tetragonal HfO<sub>2</sub>:Sn (P42/nmc, Sn at 6.25% of cations), Hf<sub>30</sub>Sn<sub>2</sub>O<sub>64</sub> SQS supercell, one configuration, matched to the polar phase's (111) plane at +2% biaxial strain, own lowest-energy orientation | DFT (LDA) (remark: not checked against measurements; the tetragonal cell is distorted, and is tetragonal only on average) | shortest cell edge in the pseudocubic setting 5.038 angstrom | b<sub>pc</sub> (a<sub>pc</sub> ≤ b<sub>pc</sub> ≤ c<sub>pc</sub>) 5.044 angstrom | length of the longest pseudocubic cell edge 5.151 angstrom
clean Si(100)-p(2×2) surface with asymmetric dimers, surface Si atom (bonded to 3 Si, and to Si of the adsorbate; 0.2 Å below the adsorbate-free surface's top heavy atom) beside the adsorbed product of the step SiMe3Cl → SiMe3* + Cl*, adsorbate coverage of 0.85 per nm² | r2SCAN ΔSCF on r2SCAN+rVV10 geometries (remark: its lab check passed, but had no case like this; the product may have lower forms) | BE(Si 2p3/2) relative to E<sub>vac</sub> of the surface prior to adsorption (single-line experimental calibration) 104.18 eV | ΔE<sub>B</sub>(Si 2p3/2) relative to the substrate line -0.07 eV | initial-state contribution to the Si 2p3/2 core-level shift relative to the substrate peak -0.16 eV | ΔBE_final(Si 2p3/2) vs. substrate peak 0.09 eV
O-transfer step from adsorbed CNC(CH3)NCHO to the Ir(111) surface, CNC(CH3)NCHO* → CHNC(CH3)NC* + O* | harmonic transition-state theory on optB88-vdW//rev-vdW-DF2 (remark: the same calculation in rev-vdW-DF2 missed its lab check on barriers) | log10 k<sub>f</sub>(200 °C) in s⁻¹ 2.0 | log10 k<sub>f</sub>(300 °C) in s⁻¹ 3.9 | log10 k<sub>f</sub>(400 °C) in s⁻¹ 5.2 | 300 °C reverse rate constant per site at unit coverages, log10(k/s⁻¹) 5.2
single N-for-O substitution in an amorphous oxide with cation composition In:Ga:Zn = 1:2:1, Fermi level at E<sub>c</sub>, μ referenced to ½E[N<sub>2</sub>] and ½E[O<sub>2</sub>] | hybrid DFT (HSE06) (remark: a learned potential made the glass; not checked against measurements, and a related check on crystals missed) | site-to-site variation (standard deviation) of ΔH<sub>f</sub> for the defect with charge +1 0.56 eV | site-to-site variation (standard deviation) of ΔH<sub>f</sub> for the defect with charge -1 0.31 eV
amorphous oxide with a metal composition of In:Ga:Zn = 4:1:1, O atom (bonded to 3 In; 2.46 Å from the defect) at an O vacancy holding two H (charge +2; as one H on metal and a hydroxyl; the missing O was bonded to 4 In; nearest metals In at 2.1 Å, In at 2.2 Å, In at 2.3 Å, In at 2.7 Å and In at 3.6 Å) | DFT (r2SCAN) (remark: not checked against measurements; a learned potential made the glass; includes a lasting rearrangement of the glass; without the cell's charged background, about 0.2 eV higher per unit of positive charge; with the core hole its sign may differ) | initial-state oxygen 1s core-electron binding energy minus its mean value in the film without defects -0.09 eV | ΔE<sub>B</sub>(O 1s, initial state) with respect to the same site in the defect-free cell 0.37 eV
layered hexagonal (held flat) Al0.75Sc0.25N with Y on 16.7% of the cation sites, clamped to the wurtzite phase's (0001) plane at +2% biaxial strain, one quasi-random Al28Sc12Y8N48 cell | DFT (LDA) (remark: not checked against measurements) | energy relative to the wz film 95.7 meV per formula unit
amorphous Nb2O5, one H2 molecule, at one cell's bottleneck, in a ring of 5 Nb and 5 O atoms, centred 2.12 Å from the nearest atom of the undisturbed glass, closest contact H to O 2.22 Å, at the transition state | r2SCAN+rVV10 (remark: a learned potential made the glass) | ω<sub>harm</sub> of the guest (highest mode, fixed host) 4450 cm^-1 | 2nd highest harmonic normal-mode frequency of the gas species with the glass network fixed 790 cm^-1 | harmonic vibrational frequency of the guest's 3rd highest mode with the glass atoms frozen 630 cm^-1 | ω<sub>harm</sub> of the guest (4th highest mode, fixed host) 520 cm^-1 | ω<sub>harm</sub> of the guest (5th highest mode, fixed host) 270 cm^-1
Al<sub>7</sub>GaN<sub>8</sub> (No. 8), Zn<sub>Ga</sub>, ordered alloy, under the most favorable growth conditions for the defect, Δμ_Zn = 0 eV and Δμ_Ga = -0.27 eV relative to the elemental phases | r2SCAN with HSE06 band edges (remark: not checked against measurements) | formation energy (charge -1, Fermi level at VBM) 3.77 eV | formation energy (E<sub>F</sub> = E<sub>g</sub>/2) 1.15 eV
Rh(cyclo[C(CHCH3)CHCHCHCH])(chd) adsorbed on Rh(111), chd: 1,3-cyclohexadiene | RPBE//rev-vdW-DF2 (remark: the same calculation in rev-vdW-DF2 missed its lab check) | formation energy E<sub>f</sub> with respect to solid rhodium and gaseous CH<sub>4</sub> and H<sub>2</sub> 15.51 eV
the gas-phase dissociative ionization e⁻ + SbO(OH)2 → Sb(OH)2⁺ + O + 2 e⁻ | ωB97M-V//ωB97X-D3(BJ) (remark: not checked against measurements) | thermodynamic energy threshold E<sub>thr</sub> at 0 K 10.65 eV
wurtzite AlN co-doped with Li (4.17% of cation sites) and P (4.17% of cation sites), zero stress, one Al<sub>44</sub>Li<sub>2</sub>P<sub>2</sub>N<sub>48</sub> special quasirandom structure (SQS), single-domain | DFT (PBEsol) (remark: not checked against measurements) | elastic tensor component C<sub>11</sub> 358 GPa | elastic tensor component C<sub>12</sub> 129 GPa | elastic tensor component C<sub>13</sub> 103 GPa | elastic tensor component C<sub>33</sub> 333 GPa | elastic tensor component C<sub>44</sub> 107 GPa
HF adsorbed on N-precovered Ru(0001) with 5.9 N atoms per nm², surface cell area 1.02 nm² | optB88-vdW//rev-vdW-DF2 (remark: the same calculation in rev-vdW-DF2 missed its lab check on clean surfaces) | adsorption energy, with more negative values meaning stronger binding -0.40 eV | E<sub>ads</sub> − E<sub>ads</sub>(clean surface), positive if weaker -0.17 eV
OH-terminated disordered RuO<sub>2</sub> layer on Ru(0001) at 3.8 OH/nm², modelling native ruthenium oxide, reaction O-H* + MoOCl4 → O-MoOCl3* + HCl, 1.57 nm² supercell | rev-vdW-DF2//r2SCAN+rVV10 (remark: r2SCAN+rVV10 missed its lab check on barriers; includes a rearrangement of the surface; its electronic state is in doubt; one patch of a glass that a learned potential made; other bonds change too) | activation energy from the adsorbed state 0.75 eV
reaction AlH(CH3)2* → AlH(CH3)* + CH3* on Al-terminated θ-CuAl2(001) precovered with 15.7 Al per nm², surface cell area 1.46 nm² | harmonic transition-state theory on optB88-vdW//rev-vdW-DF2 (remark: the same calculation in rev-vdW-DF2 missed its lab check on clean surfaces' barriers) | log10 k<sub>f</sub>(200 °C) in s⁻¹ 7.6 | log10 k<sub>f</sub>(300 °C) in s⁻¹ 8.3 | log10 k<sub>f</sub>(400 °C) in s⁻¹ 8.9 | 300 °C reverse rate constant per site at unit coverages, log10(k/s⁻¹) 7.1 | common logarithm of the reaction probability per molecule striking the surface from the gas at 300 °C 0.0
gaseous ZnC12H29N3O in the saturated vapor over solid Zn2(C10H24N3O)2(Et)2 (C10H24N3O has SMILES CN(C)CC([O-])(CN(C)C)CN(C)C), molecular solid, space group: P-1, formula units per primitive cell: 1 | PBE0-D4//rev-vdW-DF2 (remark: the same calculation in rev-vdW-DF2 missed its lab check on differences between like compounds; melting and decomposition are ignored; this method overstates metal-organics' vapor pressures, on average over tenfold) | mole fraction x at the 1 Torr vapor-pressure temperature 0.78
PdSi (Pnma), Si vacancy | DFT (PBEsol) (remark: the same calculation in r2SCAN missed its lab check on diffusion in compounds) | E<sub>f</sub>,eff (300 °C, stoichiometric composition) 0.95 eV
[CeF3(H2O)3](aq), spin-1/2, in a distorted octahedral environment | B3LYP-D4/C-PCM with no outer waters | maximum harmonic vibrational wavenumber 3840 cm^-1
amorphous InGaZnO4 of low density (5.24 g/cm³), Ga atom (bonded to 4 O; 3.88 Å from the defect) at an O vacancy (charge 0; the missing O was bonded to 1 In and 2 Zn; nearest metals In at 1.7 Å, Zn at 1.7 Å, Zn at 2.9 Å, Ga at 3.1 Å and Ga at 3.3 Å) | DFT (r2SCAN) (remark: not checked against measurements; a learned potential made the glass; with the core hole its sign may differ) | initial-state gallium 1s core-electron binding energy minus its mean value in the film without defects 0.16 eV | ΔE<sub>B</sub>(Ga 1s, initial state) with respect to the same site in the defect-free cell 0.00 eV
Ti(0001) whose terrace holds 0.8 Cl atoms per nm², etch step *Ti + *Cl → TiCl(g) (the Ti is an adatom, and takes Cl from the terrace), 1.19 nm² surface cell | rev-vdW-DF2//r2SCAN+rVV10 (remark: not checked against measurements; its electronic state is in doubt; r2SCAN+rVV10's magnetism here may be an artefact; the saddle may be that of another motion) | activation barrier 0.16 eV | reverse barrier from the adsorbed products 0.09 eV
Mg-substituted wurtzite Al<sub>0.75</sub>Sc<sub>0.25</sub>N, 12.5% on cation sites, with 4.17% of N sites vacant to compensate, zero pressure, single Al<sub>30</sub>Sc<sub>12</sub>Mg<sub>6</sub>N<sub>46</sub> SQS realization, lowest switching path found with all atoms free to move independently, 48 f.u. | DFT (r2SCAN) (remark: not checked against measurements) | transition-state energy for polarization switching, relative to the initial polar state 43.1 meV per formula unit
Mo(CH3C(O)CC(CH3)O)(acac) adsorbed on Mo(110), acac: acetylacetonate | rev-vdW-DF2 (remark: this method missed its lab check) | formation energy relative to Mo(s), CH<sub>4</sub>(g), H<sub>2</sub>O(g) and H<sub>2</sub>(g) 5.49 eV
bare Pt(111), reaction H2 → H* + H*, 1.07 nm² cell, gas at 10 Pa | transition-state theory on optB88-vdW//r2SCAN+rVV10 (remark: r2SCAN+rVV10 missed its lab check on barriers; assumes that the H is carried off; its electronic state is in doubt; no saddle was found) | log10 of the site-normalized net reaction rate in s⁻¹ at 150 °C, with competing channels neglected 5.3 | log10 of the site-normalized net reaction rate in s⁻¹ at 250 °C, with competing channels neglected 5.2 | log10 of the site-normalized net reaction rate in s⁻¹ at 350 °C, with competing channels neglected 5.2 | log10 of the site-normalized net reaction rate in s⁻¹ at 450 °C, with competing channels neglected 5.1
Sm-type Li | r2SCAN + Boltzmann transport | EMFP at 295 K, ∥ a (ρλ product / phonon-limited resistivity) 10.6 nm | electron mean free path λ along c at 295 K, from the ρλ product and the phonon-limited resistivity 11.0 nm | a-axis electron mean free path at 295 K (current-weighted average) 11.3 nm | current-weighted average electronic mean free path in the c direction at 295 K 11.7 nm
CH<sub>3</sub>C(C)CH<sub>3</sub> adsorbed on the Al/Co-terminated CoAl(110) surface | optB88-vdW//rev-vdW-DF2 (remark: the same calculation in rev-vdW-DF2 missed its lab check) | formation energy with CH<sub>4</sub>(g) and H<sub>2</sub>(g) as reference states 2.77 eV